First-principles data

* aqueous cleavage of the Si-O bond of Si(OPO(OH)2)(OSiH3)2-OSiH3 (a cluster model of SiO2) by water (helped by H3PO4), 1 M etchant, 3 more waters treated explicitly, associative channel: PBE0-D3(BJ)/SMD//B3LYP-D4 (remark: this method missed its lab check; the change with temperature is unreliable) log10 of the Eyring rate constant per bond (s⁻¹) at 80 °C and 1 M etchant 4.6, log10 of the Eyring rate constant per bond (s⁻¹) at 160 °C and 1 M etchant 4.5
* gas-phase oxidative-addition pathway from CuCl + CH3OH to CuH(CH3O)Cl: transition-state theory with Eckart tunneling on CCSD(T)//ωB97X-D3(BJ) (remark: the same calculation in ωB97M-V missed its lab check on rates; needs a change of spin, so may be far slower; may be far slower at low pressure; the pair may be trapped as a complex; a path in another spin may be far faster; its basis overbinds saddles with such heavy atoms, so the barrier is probably too low) log10(k∞/cm³ molecule⁻¹ s⁻¹) at 100 °C on the triplet surface -50.2, log10(k∞/cm³ molecule⁻¹ s⁻¹) at 200 °C on the triplet surface -42.3, log10(k∞/cm³ molecule⁻¹ s⁻¹) at 300 °C on the triplet surface -37.0, log10(k∞/cm³ molecule⁻¹ s⁻¹) at 400 °C on the triplet surface -33.3
* a Si dangling bond (backed by three Si) near the interface of SiO2 on Si0.75Ge0.25(001) strained to Si, 0.8 Å into the Si0.75Ge0.25 from interface 2, total charge 0, reaction: Si• + NH3 → Si-NH2 + H: HISS (remark: one path at one site in one model; the bonds that change differ from those named; the released atom ends up bonded, not free; not checked against measurements) ETS − EIS 1.87 eV
* amorphous multicomponent oxide with In, Ga and Zn cations in a mole ratio of 1:1:2, O atom (bonded to 2 In and 1 Ga; 2.86 Å from the defect) at an O vacancy (charge 0; the missing O was bonded to 1 Ga and 3 Zn; nearest metals Ga at 1.4 Å, Zn at 1.7 Å, Zn at 2.0 Å, Zn at 2.2 Å and In at 2.9 Å): HSE06 on r2SCAN geometries (remark: such values missed their lab check; a learned potential made the glass) ¹⁷O C_Q 5.42 MHz